Simulation summary

Al2TaNbO8 [Cm], neutral He interstitial, 36-atom cell, from the pure elements by r²SCAN -> formation energy 0.18 eV
TiPdCuIn [No. 216], (110) face, film 4.4 angstroms in thickness by TASK -> work function 3.87 eV